Simulation summary

HfF2 + NH3 dissociation channel of the isolated HfF2(NH3) molecule
functional: r²SCAN-D4//ωB97X-D3(BJ)
remark: not checked against measurements; the spin-orbit correction may lower a closed shell slightly too much
bond cleavage energy at 0 K: 0.98 eV